DFT results

According to r²SCAN, WMo2C3 [R32] has a volume of 10.4 Å³ per atom.

At the PBEsol level, interstitial H in Sc6Nb3C8 [P-31m] shows a binding energy of one added H atom of 1.45 eV, a volume that one added H atom takes up of -2.0 Å³ and a change of the cell's net moment with one H atom added of 0.00 μB.